compound  symmetry  theory  unscreened plasma energy of free electrons [eV]  lowest plasmon [eV]  sunlight absorbed by an opaque piece [%]  daylight through a 10 nm film [%]  mean interband ε2 from 800 to 2500 nm
SnTi2Mg  #123  r2SCAN meta-GGA  2.45  14.33  48  27  30